According to DFT-r2SCAN, Li on Si's site in 3C-SiC (F-43m) (neutral, 3 unpaired electrons) has a distance from Li to C (the 4 nearest C) of 2.09 Å and a stretching force constant between Li and C (the 4 nearest C) of 2.9 eV/Å².